DFT results

Compound & Space group & Theory & Average DOS within approximately ±0.4 eV of the Fermi level [states/eV per atom] \\
\hline
AgCd5 & P4/mmm & DFT (PBEsol) & 0.347 \\